Simulation summary

Task: estimate the HSE06-D3(BJ)//r2SCAN+rVV10 result for the reaction P(SiH3)3(g) → P(SiH3)2* + SiH3* (dissociative adsorption) at two bonded surface atoms (bare Si and bare Si) on otherwise H-saturated Si(110) (1.25 nm² cell) (remark: not checked against measurements).
Answer: adsorption energy before reaction (negative if bound) -1.54 eV and reaction energy (from the separated reactants to the product) -2.51 eV

Task: estimate the RPBE//r2SCAN+rVV10 result for the etch step (*N)2(*NH)SiCl + HCl(g) → (*N)2SiCl2···*NH2 (HCl adding across the Si-N back bond (to *NH)) on β-Si3N4(0001) slab covered with 6.0 Cl/nm² and 6.0 NH/nm² (1.50 nm² cell) (remark: not checked against measurements).
Answer: adsorption energy before reaction (negative if bound) 0.04 eV and reaction energy (from the separated reactants to the product) 2.46 eV

Task: estimate the rev-vdW-DF2//r2SCAN+rVV10 result for the etch step *HfF5 + HCl(g) → *HfF5-Cl + H (on 1 O) (HCl splitting its H-Cl bond) on amorphous HfO2 (6.7 F nm⁻²) (at a site where one Hf atom starts bonded to F at 1.89, F at 2.06, F at 2.09, F at 2.15, F at 2.16, O at 1.96 Å, 1.19 nm² cell) (remark: not checked against measurements; one patch of a glass that a learned potential made; one site of one small amorphous model; the surface is metastable, as it has a lower form).
Answer: adsorption energy before reaction (negative if bound) -0.32 eV and reaction energy (from the separated reactants to the product) -0.19 eV

Q: What does RPBE//r2SCAN+rVV10 give for the ligand transfer F* + SiCl(CH3)3 → Cl* + SiF(CH3)3, which hands Cl to a top Si atom (originally bonded to 3 O and 1 F) on α-cristobalite SiO2(101) with 4.9 F per nm² (1.63 nm² cell) (remark: not checked against measurements)?
A: The adsorption energy before reaction (negative if bound) is 0.23 eV, the reaction energy (from the separated reactants to the separated products) is 0.17 eV, the reaction energy (from the separated reactants to the adsorbed products, before desorption) is 0.37 eV and the desorption energy of the gaseous product is -0.20 eV.